According to r2SCAN, ScGaIn2N4 (Amm2) has a theoretical energy gap of 1.14 eV.
At the HSE06 level, CoTaSc2 (Imm2) ((010)-plane biaxial strain: -1%) shows a D(E) averaged from about 0.2 eV below to about 0.2 eV above E_F of 0.460 states/eV per atom, an avg. Fermi velocity v_F of 4.481 10⁵ m/s, a strain-induced change in total energy of 3.333 meV/atom and an average in-plane stress (σ_xx + σ_yy)/2 (tensile > 0) of -2.909 GPa.
At the r²SCAN+D3(BJ) level, WTiSSe3 (C2/m) (at 1.5 GPa) shows a D(E) averaged from about 0.4 eV below to about 0.4 eV above E_F of 0.497 states/eV per atom.
According to HSE06, ZnMnPb2O2SeS (P3m1) has a theoretical energy gap of 1.53 eV.